DFT results

Formula	Symmetry	Functional	Remark	E_surf [J m⁻²]
trigonal Sc1 Se2(0001) slab	P3̄m1	r²SCAN+D4	-	0.2
tetragonal Cs2 F4 Sr1(100) slab	I4/mmm	r²SCAN+rVV10	-	0.3
orthorhombic Ga2 Se1 Si1(110) slab	Pna2₁	r²SCAN	-	0.6
monoclinic La1 N6 Sc1 W2(110) slab	C2/c	r²SCAN	perhaps lowered by a distortion	1.1
monoclinic Ga2 In1 Te3(001) slab	C2/m	r²SCAN+rVV10	-	0.1
orthorhombic N3 Sb1 Zn2(011) slab	Imm2	r²SCAN+rVV10	-	1.6
cubic Al3 Zn1 Zr12(111) slab	Im3̄m	r²SCAN	-	1.8
hexagonal B1 Be1 Ti1(0001) slab	P6₃/mmc	r²SCAN	-	2.8